First-principles data

crystal; space group; theory; remark; E − E(C2) [meV/atom]
PbGeBr4; C2/m, #12; HSE06; doubtful: it includes the strain energy of another functional's geometry; 13.18